Compound  Symmetry  System  Theory  Remark  Result
Mo2C  Pbcn  Ge on C's site  RPBE on r2SCAN geometries  not checked against measurements  Ge impurity formation energy, referenced to bulk Ge and diamond 4.28 eV
interstitial Co in amorphous SrTiO3  -  in charge state +1, EF = (E_VBM + E_CBM)/2, averaged over the most favourable site per cell  DD-PBE0 on r2SCAN geometries  not checked against measurements; a learned potential made the glass  insertion energy relative to an isolated Co atom -3.30 eV
Al3Sc  Pm-3m  Os on Sc's site, rich limits set by the pure elements or spontaneous vacancies, ignoring other compounds  RPBE on r2SCAN geometries  not checked against measurements  heat of solution of bulk osmium at the Al-rich limit 0.39 eV; heat of solution of bulk osmium at the Sc-rich limit 2.14 eV
orthorhombic TiSi2  Fddd, no. 70  Ar bound to the Ti vacancy, Ar–vacancy complex with 4 Ti and 10 Si neighbours plus one Si-on-Ti antisite, vacancy formation included, μ_Ar = Ar gas, μ_Ti = pure Ti  RPBE on rescaled r2SCAN geometries  not checked against measurements  solution energy E_sol excluding zero-point energy 9.62 eV; solution energy E_sol with r²SCAN ZPE 9.66 eV
amorphous WO3 network  -  one N2 molecule, most favorable site in one cell, center to nearest glass atom 3.02 Å before insertion, shortest contact after insertion 2.62 Å for N–W  rev-vdW-DF2 on r2SCAN+rVV10 geometries  not checked against measurements; a learned potential made the glass; its cells are open ones, with large voids  solution energy (relative to the free gas, negative if bound) -0.33 eV
HfC  Fm-3m  interstitial Cr  optB86b-vdW on r2SCAN geometries  not checked against measurements  heat of solution of Cr from bulk chromium 6.95 eV
hexagonal Zr  P6_3/mmc, no. 194  substitutional Pd atom  PBEsol on r2SCAN geometries  not checked against measurements  heat of solution of Pd from bulk palladium -0.65 eV
interstitial Ca in amorphous ZrO2  -  in charge state +2, EF = (E_VBM + E_CBM)/2, averaged over the most favourable site per cell  r2SCAN+rVV10 on r2SCAN geometries  not checked against measurements; a learned potential made the glass  insertion energy relative to bulk Ca -5.03 eV; insertion energy relative to an isolated Ca atom -7.27 eV
Ni2Al3  P-3m1  Pd on Al's site, the lowest of the inequivalent sites, rich limits set by the pure elements or spontaneous vacancies, ignoring other compounds  PBEsol on r2SCAN geometries  not checked against measurements  heat of solution of bulk palladium at the Ni-rich limit -0.22 eV; heat of solution of bulk palladium at the Al-rich limit 0.82 eV
interstitial Zr in amorphous Ni55W45  -  inserted into the largest voids, then relaxed, average over sites  PBEsol on r2SCAN geometries  not checked against measurements; a learned potential made the glass  insertion energy relative to bulk Zr -0.21 eV
amorphous SnO2 network  -  one H2 molecule, most favorable site in one cell, center to nearest glass atom 2.42 Å before insertion, shortest contact after insertion 2.08 Å for H–O  r2SCAN on r2SCAN+rVV10 geometries  not checked against measurements; a learned potential made the glass; for the intact gas, which may also react with the glass  solution energy (relative to the free gas, negative if bound) 0.22 eV
cubic ZrN  Fm-3m, no. 225  Nb dopant on a Zr site  r²SCAN  not checked against measurements  solution energy of Nb relative to bulk Nb and bulk Zr 1.61 eV
orthorhombic IrSi  Pnma, no. 62  K dopant on an Ir site, chemical-potential range limited by precipitation of the pure elements or by vacancies forming spontaneously, without other compounds as competing phases  r²SCAN  not checked against measurements  heat of solution of bulk potassium at the Ir-rich limit 5.56 eV; heat of solution of bulk potassium at the Si-rich limit 4.09 eV
an extra W atom in amorphous Ta3N5  -  charge +6, Fermi level at mid-gap, mean over cells' lowest sites  r²SCAN  not checked against measurements; a learned potential made the glass; the glass settled further in some cells  insertion energy relative to bulk W -4.40 eV; insertion energy relative to an isolated W atom -12.32 eV
an extra Si atom in amorphous NbN  -  relaxed from the largest voids, mean over sites  PBEsol on r2SCAN geometries  not checked against measurements; a learned potential made the glass; the glass settled further at some sites  insertion energy relative to bulk Si 0.39 eV
interstitial Ti in amorphous HfO2  -  in charge state +1, EF = (E_VBM + E_CBM)/2, averaged over the most favourable site per cell  r²SCAN  not checked against measurements; a learned potential made the glass; an electronic state is unsure; the glass settled further in some cells; charge or spin leaves the guest in some cells  insertion energy relative to bulk Ti -0.91 eV; insertion energy relative to an isolated Ti atom -5.55 eV
interstitial Ge in amorphous SiBCN containing 8% H  -  in charge state +4, EF = (E_VBM + E_CBM)/2, averaged over the most favourable site per cell  r²SCAN  not checked against measurements; the glass is a bond-switching model; the guest binds to a flaw of the glass in some cells; charge or spin leaves the guest in some cells; the glass settled further in some cells  insertion energy relative to bulk Ge 5.22 eV; insertion energy relative to an isolated Ge atom 1.34 eV
interstitial Ru in amorphous GeO2  -  in charge state -1, EF = (E_VBM + E_CBM)/2, averaged over the most favourable site per cell  r2SCAN+rVV10 on r2SCAN geometries  not checked against measurements; a learned potential made the glass  insertion energy relative to bulk Ru 3.75 eV; insertion energy relative to an isolated Ru atom -2.92 eV
hexagonal Ti5Si3  P6_3/mcm, no. 193  N bound to the Ti vacancy, most stable inequivalent Ti site, N coordinated by 5 Ti, vacancy formation included, μ_N from N2 gas, μ_Ti from elemental Ti  RPBE on rescaled r2SCAN geometries  not checked against measurements; a site further from the vacancy may bind it more  solution energy E_sol excluding zero-point energy 0.54 eV; solution energy E_sol with r²SCAN ZPE 0.55 eV
cubic ScAl  Pm-3m, no. 221  Cr dopant on an Al site, chemical-potential range limited by precipitation of the pure elements or by vacancies forming spontaneously, without other compounds as competing phases  RPBE on r2SCAN geometries  not checked against measurements  heat of solution of bulk chromium at the Sc-rich limit 0.14 eV; heat of solution of bulk chromium at the Al-rich limit 1.00 eV
interstitial Li in amorphous Ni60Nb40  -  inserted into the largest voids, then relaxed, average over sites  r²SCAN  not checked against measurements; a learned potential made the glass  insertion energy relative to bulk Li 0.98 eV
hexagonal NbB2  P6/mmm, no. 191  Re interstitial  RPBE on r2SCAN geometries  not checked against measurements; it pushes an atom of B off its site  heat of solution of Re from bulk rhenium 8.36 eV
tetragonal IrO2  P4_2/mnm, no. 136  Sn dopant on an Ir site  optB86b-vdW on r2SCAN geometries  not checked against measurements  solution energy of Sn relative to bulk Sn and bulk Ir -1.92 eV
tetragonal NbAl3  I4/mmm, no. 139  Co dopant on an Al site, lowest-energy inequivalent site, rich limits bounded by the elemental phases or spontaneous vacancy formation, competing compounds not considered  r²SCAN  not checked against measurements  heat of solution of bulk cobalt at the Nb-rich limit 0.47 eV; heat of solution of bulk cobalt at the Al-rich limit 1.11 eV